Computed values

At the B3LYP-D4/C-PCM with no outer waters level, aqueous [CoCl5(OH)]³⁻ (octahedral, singlet) (remark: a closed shell was kept, though an open one is lower) shows a distance from the most positive H to its bonded O atom of 0.969 Å, a zero-point energy correction of 48.2 kJ mol⁻¹ and a coordination number of the Co center of 6. At the LAK on r2SCAN geometries level, an O atom (bonded to 1 In and 2 Ga; 2.98 Å from the defect) at an O vacancy (charge +2; the missing O was bonded to 1 In, 1 Ga and 2 Zn; nearest metals Zn at 2.2 Å, Zn at 2.4 Å, In at 2.4 Å, Ga at 3.0 Å and In at 3.6 Å) in InGaZnO$_4$ in the amorphous state (remark: such values missed their lab check; a learned potential made the glass; includes a lasting rearrangement of the glass) shows a ¹⁷O quadrupolar coupling constant C_Q of 4.45 MHz. According to RPBE + transition-state theory with r2SCAN vibrations, ZrSi [#63] (0.2 at.% excess Si) (remark: the same calculation in r2SCAN missed its lab check on diffusion in compounds; a lower path may exist) has an activation energy for net-transport (non-tracer) diffusion of Si along the c axis at 300 °C of 3.07 eV, a log10 D_Si (cm²/s) at 100 °C, ∥ c, net transport, not tracer of -47.5, a log10 D_Si (cm²/s) at 300 °C, ∥ c, net transport, not tracer of -33.1 and a log10 D_Si (cm²/s) at 400 °C, ∥ c, net transport, not tracer of -29.0. According to HSE06 (partly with r2SCAN force constants) + T-matrix and Boltzmann transport, phosphorus substituting for carbon (PC) in 4H-SiC (4H polytype, quasi-cubic (k) C site, charge +1, no free-carrier scattering, 1e20 defects/cm³, averaged over directions) (remark: the same calculation in r2SCAN missed its lab check on dopants that give free carriers; the defect's scattering is probably a little low) has a phonon heat conductivity at a temperature of 200 K of 588 W/mK, a phonon heat conductivity at a temperature of 400 K of 211 W/mK and a phonon heat conductivity at a temperature of 600 K of 133 W/mK. According to PBE0-D3(BJ) on r2SCAN+rVV10 geometries, the reaction Si-C + HF → Si-F + H-C of one molecule with one Si-C bond in amorphous SiC:H dielectric whose H atomic fraction is 42% (represented by Si$_{40}$C$_{44}$H$_{60}$) (mean over 3 typical bonds) (remark: the same calculation in r2SCAN+rVV10 missed its lab check on reaction energies; the glass is a bond-switching model) has a ΔE$_r$ with respect to the isolated gas molecule and the empty glass host (exothermic if < 0) of -0.12 eV. According to LC-ωPBE-D3(BJ)/SMD//B3LYP-D4 with no outer waters, the substitution of NH$_2$OH for H$_2$O in aqueous [Ni(NH$_2$OH)(H$_2$O)$_5$]²⁺ to form [Ni(NH$_2$OH)$_2$(H$_2$O)$_4$]²⁺ (ligand, in any protonation state: hydroxylamine) (remark: the same calculation in ωB97M-V/SMD missed its lab check; the method's mean absolute error on like measurements is 8.8 log units) has a binding constant expressed as log10 K at 25 °C of 3.3. At the HSE06 ΔSCF on r2SCAN+rVV10 geometries level, an O atom (in C2H3O2; bonded to C, and to Hf of the surface; one of 2 alike) of reacted acetic acid (split into C2H3O2 (on Hf) and H (on O)) on OH-terminated m-HfO$_2$($\bar{1}$11) (terminal OH: 2.3 nm⁻², bridging OH: 2.3 nm⁻²) (coverage 0.76 per nm²) (remark: not checked against measurements; other products may be lower) shows a ΔE$_B$(O 1s) relative to C-bonded O in AcOH gas of -0.99 eV. According to PBEsol on rescaled r2SCAN geometries, a free-standing 1.07 nm thick (001) film of TiSi2 [Fddd] (with a the shortest axis and c the longest, 5 atomic layers) (remark: functionals differ widely on its moments) has a density of states at the Fermi level of 0.448 states/(eV atom). According to RPBE at r2SCAN's lattice, a complex of an oxygen-on-nitrogen antisite and carbon substituting for nitrogen (ON–CN) in sinoite (Si$_2$N$_2$O) (charge +1, C1 symmetry) has an average C–Si bond length over 3 bonds to the defect C of 1.809 Å and an average O–Si bond length over 3 bonds to the defect O of 1.792 Å. According to ωB97M-V//ωB97X-D3(BJ), gaseous Si(SH)2 (name: bis(sulfanyl)silicon) (remark: not checked against measurements) has a VIE of 9.08 eV, an adiabatic ionization potential of 8.72 eV, a vertical electron affinity of 0.28 eV, an adiabatic electron affinity (AEA) of 0.62 eV and a vertical electron detachment energy of the anion of 1.20 eV. At the r²SCAN level, Sr-substituted wurtzite Zn$_{0.67}$Mg$_{0.33}$O (8.33% cation-site substitution) (stress-free, one quasi-random Zn28Mg16Sr4O48 cell) (remark: not checked against measurements) shows a longitudinal acoustic velocity along c (open circuit) of 6.46 km/s. According to r²SCAN, an O atom (bonded to 3 In; 2.72 Å from the defect) at an O vacancy holding one H (charge +1; as H on metal; the missing O was bonded to 3 In and 1 Zn; nearest metals Zn at 1.8 Å, In at 2.1 Å, In at 2.3 Å, In at 2.6 Å and In at 3.4 Å) in a-In-Zn-O (cation ratio In:Zn = 2:1) (remark: such values missed their lab check; a learned potential made the glass) has a ¹⁷O quadrupolar coupling constant C_Q of -4.19 MHz and a η (EFG) of 0.74. At the CCSD(T)//ωB97X-D3(BJ) level, the gas-phase reaction Al(CH3)3 + HOSiH2OSiH2OH → Al(OSiH2OSiH2OH)(CH3)2 + CH4 (second reactant: a molecular model of a pair of neighbouring silanols; surface modeled: silica) (remark: not checked against measurements; the new group bends back onto the metal, which a surface may not allow) shows a reaction enthalpy ΔH$_r$ (298 K) of -232.6 kJ mol⁻¹. According to HISS + transition-state theory with a kT/h prefactor, a germanium dangling bond with two Si back-bonds and one Ge back-bond near the SiO$_2$/Si$_{0.5}$Ge$_{0.5}$(001) interface, Si$_{0.5}$Ge$_{0.5}$ relaxed (0.9 Å into the Si0.5Ge0.5 from interface 1, total charge 0, reaction: Ge• + H2O → Ge-OH + H) (remark: one path at one site in one model; the released atom ends up bonded, not free; not checked against measurements) has a base-10 logarithm of the zero-point-corrected forward rate in s⁻¹ at 125 °C of 0.1 and a base-10 logarithm of the zero-point-corrected forward rate in s⁻¹ at 400 °C of 5.6. According to r2SCAN+rVV10, an N atom (in C9H27N3Sn; bonded to 2 C and Sn) of reacted Sn(iPr)(NMe2)3 (turned into C9H27N3Sn (with H2 from the slab, on O)) on α-cristobalite SiO$_2$(101) with 4.9 Q³ silanols/nm² (coverage 0.61 per nm²) (remark: other products may be lower) has a smallest bonded N–C distance of 1.44 Å, a longest N–C bond of 1.45 Å, a N–Sn bond length of 2.08 Å and a z − z(top heavy atom of the adsorbate-free surface) of 4.0 Å. At the RPBE on r2SCAN+rVV10 geometries level, (001)-oriented polar orthorhombic Hf$_{0.5}$Zr$_{0.5}$O$_2$ (space group Pca2_1) between short-circuited titanium-terminated TiN(111) electrodes (8 cation planes thick, ordered alloy, at -1% biaxial strain, rock-salt TiN strained to fit the film, abrupt single-domain model, polarization counted from cubic fluorite) (remark: the same calculation in HSE06 missed its lab check) shows a Φ$_n$ (P pointing away from the interface) of 0.91 eV, an electron Schottky barrier height with polarization pointing toward the interface of 0.82 eV, a hole Schottky barrier height with polarization pointing away from the interface of 3.28 eV and a hole barrier Φ$_h$ at the interface with positive bound polarization charge of 3.37 eV. At the DD-RSH-CAM level, Re on Ti's site in anatase TiO2 [I41/amd] shows a Re–O nearest-neighbour bond length for charge +3 of 1.82 Å, a Re displacement from the ideal lattice site, charge state +3 of 0.00 Å, a Re–O nearest-neighbour bond length for charge +2 of 1.81 Å, a Re displacement from the ideal lattice site, charge state +2 of 0.08 Å, a Re–O nearest-neighbour bond length for charge +1 of 1.84 Å and a Re displacement from the ideal lattice site, charge state +1 of 0.09 Å. At the r²SCAN level, migration of the chlorine interstitial in Ta [#229] (remark: not checked against measurements) shows an activation barrier for 3D migration neglecting zero-point vibrational energy of 1.09 eV and a 3D migration energy barrier E$_m$ with zero-point correction of 1.07 eV. According to r2SCAN-D4//ωB97X-D3(BJ), the gas-phase dissociative ionization e⁻ + In(EtCp)Me2 → InMe2 + EtCp⁺ + 2 e⁻ (remark: not checked against measurements; a ground state's spin is unsure) has a thermochemical threshold at 0 K of 10.12 eV. According to CCSD(T)//ωB97X-D3(BJ), the gas-phase dissociative ionization e⁻ + ZnMe(GeH3) → ZnMe + GeH3⁺ + 2 e⁻ (remark: not checked against measurements) has a thermochemical threshold at 0 K of 10.95 eV. According to r2SCAN with HSE06 band edges, C on Ta's site in B-Ta2O5 [C2/c] (with the pure elements as reservoirs) (remark: not checked against measurements) has a defect formation energy at mid-gap of 8.19 eV and a ground-state defect charge for E$_F$ − E$_V$ = E$_g$/2 of -1 e. According to r²SCAN, an O vacancy near the interface of SiO$_2$ on Si$_{0.75}$Ge$_{0.25}$(001) at the in-plane lattice constant of Si (0.1 Å into the amorphous SiO2 from interface 1, total charge 0, reaction: Si-Si + H2 → Si-H + H-Si) (remark: one path at one site in one model; not checked against measurements) has a ΔE$_{IS}$ vs. neutral site + H$_2$(g) of 0.25 eV, a transition-state energy relative to the isolated neutral site and gas-phase H$_2$ of 2.41 eV and a final-state energy relative to the isolated neutral site and gas-phase H$_2$ of -0.28 eV. According to a collision-limit estimate on PBE0-D3(BJ), the gas-phase reaction [Al(nPr)3]2 → 2 Al(nPr)3 (remark: not checked against measurements) has an upper bound on log10(k∞/s⁻¹) at 200 °C of 9.4, an upper bound on log10(k∞/s⁻¹) at 300 °C of 11.2 and an upper bound on log10(k∞/s⁻¹) at 400 °C of 12.4. According to LDA + Landauer transport, the (10-13)[1-210] symmetric tilt grain boundary in AlB2-type TiB2 (remark: the same calculation in r2SCAN missed its lab check on pure metals' clean boundaries; its magnetic state is unsure) has a spin-up specific resistance of 7.61 fΩ m² and a spin-down specific resistance of 7.61 fΩ m².